indium gallium oxide (amorphous, 1 In per 2 Ga), O atom (bonded to 3 Ga; 3.99 Å from the defect) at an O vacancy (charge 0; the missing O was bonded to 3 In and 1 Ga; nearest metals In at 1.7 Å, Ga at 2.1 Å, In at 2.3 Å, In at 2.4 Å and Ga at 3.0 Å) by LAK on r2SCAN geometries (remark: such values missed their lab check; a learned potential made the glass) -> quadrupole coupling C_Q of ¹⁷O 4.80 MHz
indium gallium oxide (amorphous, 1 In per 5 Ga), O atom (bonded to 1 In and 3 Ga; to 1 In and 2 Ga without the defect; 3.82 Å from the defect) at an O vacancy (charge 0; the missing O was bonded to 3 Ga; nearest metals Ga at 1.9 Å, Ga at 2.2 Å, Ga at 2.4 Å, Ga at 2.6 Å and Ga at 3.9 Å) by r²SCAN (remark: such values missed their lab check; a learned potential made the glass) -> quadrupole coupling C_Q of ¹⁷O -2.21 MHz, field-gradient asymmetry η 0.82
amorphous In-Ga oxide (In:Ga = 2:1), O atom (bonded to 2 In and 2 Ga; 3.90 Å from the defect) at an O vacancy holding one H (charge -1; as H on metal; the missing O was bonded to 1 In and 2 Ga; nearest metals In at 1.7 Å, Ga at 1.9 Å, Ga at 2.4 Å, In at 3.2 Å and Ga at 3.4 Å) by HSE06 on r2SCAN geometries (remark: such values missed their lab check; a learned potential made the glass; it may ionize in a larger cell; metals trap two of the electrons, and in HSE06 such forms are almost never as stable as charge +1) -> quadrupole coupling C_Q of ¹⁷O 3.96 MHz
gallium zinc oxide (amorphous, 1 Ga per 1 Zn), O atom (bonded to 2 Ga and 2 Zn; to 2 Ga and 1 Zn without the defect; 3.94 Å from the defect) at an O vacancy (charge +2; the missing O was bonded to 2 Ga and 1 Zn; nearest metals Zn at 2.0 Å, Ga at 2.2 Å, Ga at 2.9 Å, Zn at 3.3 Å and Ga at 3.5 Å) by r²SCAN (remark: such values missed their lab check; a learned potential made the glass; the sign means little, as η is near 1) -> quadrupole coupling C_Q of ¹⁷O 3.69 MHz, field-gradient asymmetry η 0.98